| Formula | Case | Theory | Remark | Local moment μ(GaCl) (within atomic spheres, t = 10.3 fs) [μ_B] | Local moment μ(GaCl) (within atomic spheres, t = 20.8 fs) [μ_B] | Local moment μ(GaCl) (within atomic spheres, t = 32.8 fs) [μ_B] | Local moment μ(GaCl) (within atomic spheres, t = 46.3 fs) [μ_B] | Local moment μ(GaCl) (within atomic spheres, t = 61.3 fs) [μ_B] | Local moment μ(GaCl) (within atomic spheres, t = 79.3 fs) [μ_B] |
|---|---|---|---|---|---|---|---|---|---|
| reconstructed a-InGaZnO4 surface with OH, where Cl has displaced OH at 5.2 per square nanometre | recoil ejection of GaCl from the surface, kick along the outward normal to the group GaCl as a whole with ligands that it shared with its neighbours, which has 3 Ga-O and 1 Cl-In bonds to the surface and whose Ga lies 3.27 Å below the highest atom, 1.16 nm² cell at 0 K, one trajectory after a recoil of 15.49 eV | r²SCAN molecular dynamics | a learned potential made the glass | 0.00 | 0.00 | 0.26 | 0.54 | 0.55 | 0.54 |